Calculated properties

Within LAK on r2SCAN geometries, a Ga atom (bonded to 4 O at 1.84 to 1.88 Å) in amorphous 1:4:1 indium-gallium-zinc oxide (defect-free quenched configuration #4) (remark: such values missed their lab check; a learned potential made the glass) is found to have a C_Q(⁷¹Ga) of -15.7 MHz.
A Ga atom (bonded to 4 O at 1.80 to 1.95 Å) in amorphous Ga-Zn oxide (Ga:Zn = 2:1) (defect-free, quenched sample 7) was studied in LAK on r2SCAN geometries (remark: such values missed their lab check; a learned potential made the glass), where its C_Q(⁷¹Ga) equals 20.9 MHz.
Within LAK on r2SCAN geometries, a Ga atom (with a share of the trapped electrons; neighbours O at 1.89, 1.90 and 1.94 Å; nearest metal In at 2.66 Å; 1.97 Å from the defect) at an O vacancy holding one H (charge -1; as H on metal; the missing O was bonded to 1 In and 2 Ga; nearest metals Ga at 2.0 Å, Ga at 2.2 Å, In at 2.3 Å, In at 2.8 Å and In at 3.5 Å) in amorphous indium-gallium oxide (1:1 In:Ga) (remark: such values missed their lab check; a learned potential made the glass; metals trap two of the electrons, and in HSE06 such forms are almost never as stable as charge +1; includes a lasting rearrangement of the glass) is found to have a C_Q(⁷¹Ga) of -26.0 MHz and an electric field gradient asymmetry parameter of 0.32.
Within HSE06 on r2SCAN geometries, a Ga atom (bonded to 5 O; 3.53 Å from the defect) at an O vacancy with one H 2.9 Å away (charge -1; as H on metal; the missing O was bonded to 1 In and 2 Ga; the metals nearest to the vacant site are Ga at 1.4 Å, Ga at 1.6 Å, In at 2.2 Å, Ga at 2.8 Å and Ga at 3.5 Å) in amorphous In-Ga-Zn oxide (In:Ga:Zn = 2:3:1) (remark: such values missed their lab check; a learned potential made the glass; metals trap two of the electrons, and in HSE06 such forms are almost never as stable as charge +1) is found to have a C_Q(⁷¹Ga) of -27.9 MHz.
Within r2SCAN with semicore states, a Ga atom (bonded to 4 O at 1.81 to 1.89 Å) in amorphous indium-gallium oxide (1:2 In:Ga) (defect-free quenched configuration #7) (remark: such values missed their lab check; a learned potential made the glass) is found to have a C_Q(⁷¹Ga) of 21.8 MHz.
Within LAK on r2SCAN geometries, a Ga atom (bonded to 5 O at 1.85 to 2.14 Å) in amorphous 1:2:1 indium-gallium-zinc oxide (defect-free quenched configuration #7) (remark: such values missed their lab check; a learned potential made the glass) is found to have a C_Q(⁷¹Ga) of -23.0 MHz.
A Ga atom (bonded to 5 O; to 4 O without the defect; 2.41 Å from the defect) at interstitial H (charge +1; as a hydroxyl; nearest metals Ga at 2.4 Å, Ga at 2.6 Å, Ga at 2.7 Å, In at 2.8 Å and In at 2.9 Å) in amorphous indium-gallium oxide (1:5 In:Ga) was studied in HSE06 on r2SCAN geometries (remark: such values missed their lab check; a learned potential made the glass; the sign means little, as η is near 1), where its C_Q(⁷¹Ga) equals -18.0 MHz.
Within r2SCAN, a Ga atom (bonded to 5 O; 3.36 Å from the defect) at an O vacancy holding one H (charge +1; as H on metal; the missing O was bonded to 3 In; nearest metals In at 2.0 Å, In at 2.1 Å, In at 2.3 Å, Zn at 2.8 Å and Ga at 3.3 Å) in amorphous In-Ga-Zn oxide (In:Ga:Zn = 3:1:1) (remark: such values missed their lab check; a learned potential made the glass; includes a lasting rearrangement of the glass) is found to have a C_Q(⁷¹Ga) of 10.5 MHz and an electric field gradient asymmetry parameter of 0.67.
A Ga atom (bonded to 4 O; to 5 O without the defect; 3.76 Å from the defect) at an O vacancy (charge +2; the missing O was bonded to 3 Ga; nearest metals Ga at 1.9 Å, Ga at 1.9 Å, Ga at 2.0 Å, Ga at 3.1 Å and Ga at 3.2 Å) in am-Ga$_{2}$O$_{3}$ was studied in LAK on r2SCAN geometries (remark: such values missed their lab check; a learned potential made the glass), where its C_Q(⁷¹Ga) equals -18.6 MHz.
Within r2SCAN, a Ga atom (bonded to 4 O; 3.44 Å from the defect) at an O vacancy (charge 0; the missing O was bonded to 1 Ga and 3 Zn; nearest metals Ga at 1.6 Å, Zn at 1.6 Å, Zn at 2.1 Å, Zn at 2.4 Å and Ga at 3.4 Å) in amorphous 1:3:6 indium-gallium-zinc oxide (remark: such values missed their lab check; a learned potential made the glass) is found to have a C_Q(⁷¹Ga) of 8.8 MHz and an electric field gradient asymmetry parameter of 0.56.
A Ga atom (bonded to 5 O at 1.87 to 1.98 Å) in amorphous 2:1:3 indium-gallium-zinc oxide (defect-free quenched configuration #3) was studied in LAK on r2SCAN geometries (remark: such values missed their lab check; a learned potential made the glass), where its C_Q(⁷¹Ga) equals 11.1 MHz.
Within LAK on r2SCAN geometries, a Ga atom (bonded to 5 O; 3.49 Å from the defect) at interstitial H (charge -1; as a hydroxyl; nearest metals In at 2.6 Å, In at 2.8 Å, In at 2.8 Å, In at 2.8 Å and Ga at 2.8 Å) in amorphous indium-gallium oxide (2:1 In:Ga) (remark: such values missed their lab check; a learned potential made the glass; metals trap two of the electrons, and in HSE06 such forms are almost never as stable as charge +1; includes a lasting rearrangement of the glass) is found to have a C_Q(⁷¹Ga) of -22.5 MHz.
Within r2SCAN, a Ga atom (bonded to 5 O; to 4 O without the defect; 3.59 Å from the defect) at an O vacancy holding one H (charge -1; as H on metal; the missing O was bonded to 1 Ga and 2 Zn; nearest metals Ga at 1.7 Å, Zn at 2.0 Å, Zn at 2.3 Å, Zn at 2.8 Å and Ga at 3.6 Å) in amorphous gallium-zinc oxide (1:1 Ga:Zn) (remark: such values missed their lab check; a learned potential made the glass; it may ionize in a larger cell; metals trap two of the electrons) is found to have a C_Q(⁷¹Ga) of 28.2 MHz and an electric field gradient asymmetry parameter of 0.56.
A Ga atom (bonded to 5 O; 2.18 Å from the defect) at an O vacancy holding one H (charge +1; as H on metal; the missing O was bonded to 2 Ga and 1 Zn; nearest metals Ga at 1.8 Å, Ga at 2.2 Å, Zn at 2.4 Å, Ga at 2.9 Å and Ga at 3.1 Å) in amorphous gallium-zinc oxide (5:1 Ga:Zn) was studied in HSE06 on r2SCAN geometries (remark: such values missed their lab check; a learned potential made the glass), where its C_Q(⁷¹Ga) equals 25.6 MHz.
Within LAK on r2SCAN geometries, a Ga atom (bonded to 4 O; 3.86 Å from the defect) at an O vacancy holding one H (charge -1; as H on metal; the missing O was bonded to 1 In, 1 Ga and 1 Zn; nearest metals Zn at 1.9 Å, Ga at 1.9 Å, In at 2.2 Å, Ga at 3.2 Å and In at 3.7 Å) in amorphous 3:2:1 indium-gallium-zinc oxide (remark: such values missed their lab check; a learned potential made the glass; metals trap two of the electrons, and in HSE06 such forms are almost never as stable as charge +1; the sign means little, as η is near 1) is found to have a C_Q(⁷¹Ga) of -12.3 MHz.